Calculations on Sr2Pb2Sb2O in I4mm with TM (remark: doubtful: the cell and its end members may not have kept one structure) yield an energy of mixing from Sr4Sb2O and Pb4Sb2O in the I4mm structure of -24.26 meV/atom.